Calculations on Lu-doped polar orthorhombic ZrO$_{2}$ (Pca2₁) with Lu on 6.25% of cation sites and charge-compensating vacancies on 1.56% of O sites (in-plane lattice fixed to the polar phase's (111) plane at -2% biaxial strain, most stable orientation of this phase, one Zr$_{30}$Lu$_{2}$O$_{63}$ special quasirandom structure) with r2SCAN+rVV10 (remark: not checked against measurements) yield a minimum pseudocubic lattice parameter of 5.045 Å, an intermediate axis length of the pseudocubic unit cell of 5.075 Å and a largest of the three pseudocubic cell lengths of 5.226 Å.

Calculations on monoclinic (P21/c) HfO2 with Sc on 6.25% of the cation sites and P on 6.25% of the cation sites (stress-free, one quasi-random Hf28Sc2P2O64 cell) with r2SCAN meta-GGA (remark: not checked against measurements) yield a minimum pseudocubic lattice parameter of 5.142 Å, an intermediate axis length of the pseudocubic unit cell of 5.151 Å and a largest of the three pseudocubic cell lengths of 5.348 Å.

With r2SCAN meta-GGA, we obtain for tetragonal (P42/nmc) HfO2 with S on 1.56% of the anion sites (stress-free, Hf32O63S cell) (remark: not checked against measurements; the tetragonal cell is distorted, and is tetragonal only on average) a minimum pseudocubic lattice parameter of 5.128 Å, an intermediate axis length of the pseudocubic unit cell of 5.132 Å and a largest of the three pseudocubic cell lengths of 5.323 Å.

With DFT (PBEsol), we obtain for Ce-doped polar orthorhombic ZrO$_{2}$ (Pca2₁) with Ce on 6.25% of cation sites (in-plane lattice fixed to the polar phase's (001) plane at +2% biaxial strain, most stable orientation of this phase, one Zr$_{30}$Ce$_{2}$O$_{64}$ special quasirandom structure) (remark: not checked against measurements) a minimum pseudocubic lattice parameter of 5.012 Å, an intermediate axis length of the pseudocubic unit cell of 5.179 Å and a largest of the three pseudocubic cell lengths of 5.379 Å.

With r2SCAN meta-GGA, we obtain for non-polar orthorhombic (Pbcn) HfO2 with La on 12.5% of the cation sites and compensating vacancies on 3.12% of the O sites, with the dopants filling adjacent cation planes in turn, normal to the polar phase's c axis (stress-free, Hf28La4O62 cell) (remark: not checked against measurements) a minimum pseudocubic lattice parameter of 5.004 Å, an intermediate axis length of the pseudocubic unit cell of 5.255 Å and a largest of the three pseudocubic cell lengths of 5.690 Å.

With r2SCAN meta-GGA, we obtain for antipolar orthorhombic Pbca Hf$_{0.75}$Zr$_{0.25}$O$_{2}$ with an aluminum cation fraction of 6.25% and a compensating oxygen-vacancy concentration of 1.56% of O sites (unstressed, disorder represented by a single Hf$_{23}$Zr$_{7}$Al$_{2}$O$_{63}$ quasirandom cell) (remark: not checked against measurements) a minimum pseudocubic lattice parameter of 5.002 Å, an intermediate axis length of the pseudocubic unit cell of 5.063 Å and a largest of the three pseudocubic cell lengths of 5.210 Å.

With DFT (PBEsol), we obtain for Mg,W:HfO$_{2}$, orthorhombic Pbcn, 3.12% Mg + 3.12% W on cation sites (unstressed, disorder represented by a single Hf$_{30}$MgWO$_{64}$ quasirandom cell) (remark: not checked against measurements) a minimum pseudocubic lattice parameter of 4.892 Å, an intermediate axis length of the pseudocubic unit cell of 5.194 Å and a largest of the three pseudocubic cell lengths of 5.714 Å.

With r2SCAN meta-GGA, we obtain for In-doped polar orthorhombic ZrO$_{2}$ (Pca2₁) with In on 6.25% of cation sites and charge-compensating vacancies on 1.56% of O sites (in-plane lattice fixed to the polar phase's (111) plane at +2% biaxial strain, most stable orientation of this phase, one Zr$_{30}$In$_{2}$O$_{63}$ special quasirandom structure) (remark: not checked against measurements) a minimum pseudocubic lattice parameter of 5.121 Å, an intermediate axis length of the pseudocubic unit cell of 5.136 Å and a largest of the three pseudocubic cell lengths of 5.339 Å.

Calculations on cation-anion co-doped m-Hf$_{0.5}$Zr$_{0.5}$O$_{2}$ (P21/c), Y on 6.25% of cation sites, Cl on 3.12% of anion sites (unstressed, disorder represented by a single Hf$_{15}$Zr$_{15}$Y$_{2}$O$_{62}$Cl$_{2}$ quasirandom cell) with r2SCAN+rVV10 (remark: not checked against measurements) yield a minimum pseudocubic lattice parameter of 5.137 Å, an intermediate axis length of the pseudocubic unit cell of 5.259 Å and a largest of the three pseudocubic cell lengths of 5.277 Å.

Calculations on monoclinic (P21/c) HfO2 with Sc on 12.5% of the cation sites and W on 6.25% of the cation sites (stress-free, one quasi-random Hf26Sc4W2O64 cell) with r2SCAN meta-GGA (remark: not checked against measurements) yield a minimum pseudocubic lattice parameter of 5.097 Å, an intermediate axis length of the pseudocubic unit cell of 5.165 Å and a largest of the three pseudocubic cell lengths of 5.278 Å.

Calculations on dual cation-doped m-ZrO$_{2}$ (P21/c) with La on 6.25% and Sc on 6.25% of cation sites and charge-compensating vacancies on 3.12% of O sites (unstressed, disorder represented by a single Zr$_{28}$La$_{2}$Sc$_{2}$O$_{62}$ quasirandom cell) with DFT-LDA (remark: not checked against measurements) yield a minimum pseudocubic lattice parameter of 5.121 Å, an intermediate axis length of the pseudocubic unit cell of 5.183 Å and a largest of the three pseudocubic cell lengths of 5.249 Å.

Calculations on the antipolar Pbca phase of HfO$_{2}$ with Si and Ce substituted on 3.12% and 3.12% of the cation sites, respectively (unstressed, disorder represented by a single Hf$_{30}$SiCeO$_{64}$ quasirandom cell) with r2SCAN+rVV10 (remark: not checked against measurements) yield a minimum pseudocubic lattice parameter of 4.996 Å, an intermediate axis length of the pseudocubic unit cell of 5.060 Å and a largest of the three pseudocubic cell lengths of 5.213 Å.

With DFT-LDA, we obtain for P42/nmc Hf$_{0.5}$Zr$_{0.5}$O$_{2}$ with Se replacing 6.25% of the anions (unstressed, disorder represented by a single Hf$_{16}$Zr$_{16}$O$_{60}$Se$_{4}$ quasirandom cell) (remark: not checked against measurements; the tetragonal cell is distorted, and is tetragonal only on average) a minimum pseudocubic lattice parameter of 5.100 Å, an intermediate axis length of the pseudocubic unit cell of 5.140 Å and a largest of the three pseudocubic cell lengths of 5.280 Å.

Calculations on orthorhombic Pca2₁ Hf$_{0.5}$Zr$_{0.5}$O$_{2}$ (in-plane lattice fixed to the polar phase's (011) plane at 0% biaxial strain, most stable orientation of this phase, one Hf$_{16}$Zr$_{16}$O$_{64}$ special quasirandom structure) with r2SCAN+rVV10 (remark: not checked against measurements) yield a minimum pseudocubic lattice parameter of 5.041 Å, an intermediate axis length of the pseudocubic unit cell of 5.064 Å and a largest of the three pseudocubic cell lengths of 5.250 Å.

Calculations on tetragonal (P42/nmc) HfO2 with Y on 6.25% of the cation sites and V on 6.25% of the cation sites (stress-free, one quasi-random Hf28Y2V2O64 cell) with DFT-LDA (remark: not checked against measurements; the tetragonal cell is distorted, and is tetragonal only on average) yield a minimum pseudocubic lattice parameter of 5.016 Å, an intermediate axis length of the pseudocubic unit cell of 5.041 Å and a largest of the three pseudocubic cell lengths of 5.110 Å.

With DFT (PBEsol), we obtain for m-phase Hf$_{0.5}$Zr$_{0.5}$O$_{2}$ (P21/c) containing gallium at 3.12% and phosphorus at 3.12% of all cations (unstressed, disorder represented by a single Hf$_{15}$Zr$_{15}$GaPO$_{64}$ quasirandom cell) (remark: not checked against measurements) a minimum pseudocubic lattice parameter of 5.134 Å, an intermediate axis length of the pseudocubic unit cell of 5.139 Å and a largest of the three pseudocubic cell lengths of 5.328 Å.

With DFT (PBEsol), we obtain for polar orthorhombic (Pca21) Hf0.5Zr0.5O2 with Sc on 12.5% of the cation sites and compensating vacancies on 3.12% of the O sites (clamped to the polar phase's (001) plane at 0% biaxial strain, in its own lowest orientation, one quasi-random Hf14Zr14Sc4O62 cell) (remark: not checked against measurements) a minimum pseudocubic lattice parameter of 5.038 Å, an intermediate axis length of the pseudocubic unit cell of 5.076 Å and a largest of the three pseudocubic cell lengths of 5.209 Å.

With r2SCAN+rVV10, we obtain for m-phase HfO$_{2}$ (P21/c) containing silicon at 6.25% and titanium at 6.25% of all cations (unstressed, disorder represented by a single Hf$_{28}$Si$_{2}$Ti$_{2}$O$_{64}$ quasirandom cell) (remark: not checked against measurements; a more distorted form of the stress-free monoclinic phase is lower) a minimum pseudocubic lattice parameter of 5.053 Å, an intermediate axis length of the pseudocubic unit cell of 5.088 Å and a largest of the three pseudocubic cell lengths of 5.304 Å.

Calculations on antipolar orthorhombic Pbca Hf$_{0.5}$Zr$_{0.5}$O$_{2}$ with a strontium cation fraction of 3.12% and a compensating oxygen-vacancy concentration of 1.56% of O sites (in-plane lattice fixed to the polar phase's (001) plane at 0% biaxial strain, most stable orientation of this phase, one Zr$_{16}$Hf$_{15}$SrO$_{63}$ special quasirandom structure) with DFT (PBEsol) (remark: not checked against measurements) yield a minimum pseudocubic lattice parameter of 5.040 Å, an intermediate axis length of the pseudocubic unit cell of 5.075 Å and a largest of the three pseudocubic cell lengths of 5.253 Å.

With DFT (PBEsol), we obtain for the nonpolar Pbcn phase of HfO$_{2}$ with 3.12% cation-site Y and 1.56% anion-site H substitution (unstressed, disorder represented by a single Hf$_{31}$YO$_{63}$H quasirandom cell) (remark: not checked against measurements) a minimum pseudocubic lattice parameter of 4.923 Å, an intermediate axis length of the pseudocubic unit cell of 5.200 Å and a largest of the three pseudocubic cell lengths of 5.701 Å.

With r2SCAN+rVV10, we obtain for antipolar orthorhombic Pbca HfO$_{2}$ with a beryllium cation fraction of 3.12% and a compensating oxygen-vacancy concentration of 1.56% of O sites (in-plane lattice fixed to the polar phase's (111) plane at 0% biaxial strain, most stable orientation of this phase, one Hf$_{31}$BeO$_{63}$ special quasirandom structure) (remark: not checked against measurements) a minimum pseudocubic lattice parameter of 5.012 Å, an intermediate axis length of the pseudocubic unit cell of 5.034 Å and a largest of the three pseudocubic cell lengths of 5.225 Å.

With r2SCAN meta-GGA, we obtain for antipolar orthorhombic (Pbca) ZrO2 with Zn on 6.25% of the cation sites and Mo on 6.25% of the cation sites (stress-free, one quasi-random Zr28Zn2Mo2O64 cell) (remark: not checked against measurements) a minimum pseudocubic lattice parameter of 5.024 Å, an intermediate axis length of the pseudocubic unit cell of 5.087 Å and a largest of the three pseudocubic cell lengths of 5.246 Å.

Calculations on antipolar Pbca-Hf$_{0.5}$Zr$_{0.5}$O$_{2}$ with 12.5% of the host cations replaced by cerium (in-plane lattice fixed to the polar phase's (001) plane at +2% biaxial strain, most stable orientation of this phase, one Hf$_{14}$Zr$_{14}$Ce$_{4}$O$_{64}$ special quasirandom structure) with DFT-LDA (remark: not checked against measurements) yield a minimum pseudocubic lattice parameter of 4.946 Å, an intermediate axis length of the pseudocubic unit cell of 5.151 Å and a largest of the three pseudocubic cell lengths of 5.335 Å.

Calculations on t-phase HfO$_{2}$ (space group P42/nmc) with 3.12 cation% Sr and 6.25 cation% Ta (unstressed, disorder represented by a single Hf$_{29}$Ta$_{2}$SrO$_{64}$ quasirandom cell) with DFT-LDA (remark: not checked against measurements; the tetragonal cell is distorted, and is tetragonal only on average) yield a minimum pseudocubic lattice parameter of 5.041 Å, an intermediate axis length of the pseudocubic unit cell of 5.044 Å and a largest of the three pseudocubic cell lengths of 5.088 Å.

Calculations on antipolar orthorhombic (Pbca) HfO2 with N on 3.12% of the anion sites and F on 3.12% of the anion sites (Hf$_{32}$O$_{60}$N$_{2}$F$_{2}$ supercell, cell shape and volume relaxed to zero stress) with DFT (PBEsol) (remark: not checked against measurements) yield a minimum pseudocubic lattice parameter of 5.000 Å, an intermediate axis length of the pseudocubic unit cell of 5.063 Å and a largest of the three pseudocubic cell lengths of 5.218 Å.

With DFT (PBEsol), we obtain for the antipolar Pbca phase of HfO$_{2}$ with Ba and Ta substituted on 3.12% and 6.25% of the cation sites, respectively (unstressed, disorder represented by a single Hf$_{29}$Ta$_{2}$BaO$_{64}$ quasirandom cell) (remark: not checked against measurements) a minimum pseudocubic lattice parameter of 5.008 Å, an intermediate axis length of the pseudocubic unit cell of 5.066 Å and a largest of the three pseudocubic cell lengths of 5.232 Å.

Calculations on tetragonal (P42/nmc) ZrO$_{2}$:Pr with Pr at a cation-site fraction of 18.8% and compensating V_O at an O-site fraction of 4.69% (unstressed, disorder represented by a single Zr$_{26}$Pr$_{6}$O$_{61}$ quasirandom cell) with r2SCAN+rVV10 (remark: not checked against measurements; the tetragonal cell is distorted, and is tetragonal only on average; nearer to cubic than to tetragonal) yield a minimum pseudocubic lattice parameter of 5.186 Å, an intermediate axis length of the pseudocubic unit cell of 5.194 Å and a largest of the three pseudocubic cell lengths of 5.209 Å.

With DFT (PBEsol), we obtain for antipolar orthorhombic (Pbca) Hf0.5Zr0.5O2 with Ba on 6.25% of the cation sites and compensating vacancies on 3.12% of the O sites (clamped to the polar phase's (111) plane at -2% biaxial strain, in its own lowest orientation, one quasi-random Hf15Zr15Ba2O62 cell) (remark: not checked against measurements) a minimum pseudocubic lattice parameter of 4.978 Å, an intermediate axis length of the pseudocubic unit cell of 5.097 Å and a largest of the three pseudocubic cell lengths of 5.250 Å.

Calculations on antipolar orthorhombic Pbca HfO$_{2}$ with an yttrium cation fraction of 12.5% and a compensating oxygen-vacancy concentration of 3.12% of O sites (in-plane lattice fixed to the polar phase's (111) plane at 0% biaxial strain, most stable orientation of this phase, one Hf$_{28}$Y$_{4}$O$_{62}$ special quasirandom structure) with r2SCAN+rVV10 (remark: not checked against measurements) yield a minimum pseudocubic lattice parameter of 5.043 Å, an intermediate axis length of the pseudocubic unit cell of 5.115 Å and a largest of the three pseudocubic cell lengths of 5.223 Å.

Calculations on tetragonal (P42/nmc) Hf0.5Zr0.5O2 with La on 9.38% of the cation sites and V on 9.38% of the cation sites (stress-free, one quasi-random Hf13Zr13La3V3O64 cell) with r2SCAN meta-GGA (remark: not checked against measurements; the tetragonal cell is distorted, and is tetragonal only on average) yield a minimum pseudocubic lattice parameter of 5.134 Å, an intermediate axis length of the pseudocubic unit cell of 5.163 Å and a largest of the three pseudocubic cell lengths of 5.242 Å.

With DFT (PBEsol), we obtain for Sr,Nb:HfO$_{2}$, orthorhombic Pbcn, 6.25% Sr + 12.5% Nb on cation sites (unstressed, disorder represented by a single Hf$_{26}$Nb$_{4}$Sr$_{2}$O$_{64}$ quasirandom cell) (remark: not checked against measurements) a minimum pseudocubic lattice parameter of 4.950 Å, an intermediate axis length of the pseudocubic unit cell of 5.184 Å and a largest of the three pseudocubic cell lengths of 5.626 Å.

Calculations on Ga-doped polar orthorhombic ZrO$_{2}$ (Pca2₁) with Ga on 6.25% of cation sites and charge-compensating vacancies on 1.56% of O sites (in-plane lattice fixed to the polar phase's (001) plane at 0% biaxial strain, most stable orientation of this phase, one Zr$_{30}$Ga$_{2}$O$_{63}$ special quasirandom structure) with r2SCAN meta-GGA (remark: not checked against measurements) yield a minimum pseudocubic lattice parameter of 5.062 Å, an intermediate axis length of the pseudocubic unit cell of 5.091 Å and a largest of the three pseudocubic cell lengths of 5.281 Å.